Simulation summary

crystal; symmetry; case; theory; result
alpha-GaN; -; V_Ga-Zn_Ga, charge -1, spin 3/2, about C1 symmetry, nucleus: Ga with 4 N at 1.93 to 1.95 Å, 3.86 Å from the atom with the most spin; PBEsol on HSE06 geometries; "⁶⁹Ga quadrupole coupling constant 10.6 MHz; N↑ − N↓ in the atom's Voronoi cell -0.001 electrons"
β-Ga2O3; C2/m; Be on Ga's site next to In on Ga's site, charge 0, spin 1/2, on the Ga site with 4 O at a mean 1.84 Å and the Ga site with 6 O at a mean 2.00 Å, about C1 symmetry, nucleus: Ga with 4 O at 1.83 to 1.87 Å, 3.15 Å from the atom with the most spin; PBEsol on HSE06 geometries; "⁶⁹Ga quadrupole coupling constant 20.3 MHz; N↑ − N↓ in the atom's Voronoi cell -0.001 electrons"
wurtzite ZnO; P63mc, No. 186; N_O-Ga_Zn, charge +1, spin 1/2, about Cs symmetry, nucleus: Ga with 3 O at 1.87 to 1.88 Å and 1 N at 1.89 Å, part of the defect, 1.89 Å from the atom with the most spin; HSE; "⁶⁹Ga quadrupole coupling constant -17.2 MHz; η_EFG 0.42; N↑ − N↓ in the atom's Voronoi cell -0.002 electrons; spin-up minus spin-down s occupation in the atom's PAW sphere -0.006 electrons; site-projected net spin of p character (PAW sphere) -0.008 electrons; d contribution to the site's PAW-sphere spin magnetisation 0.008 electrons"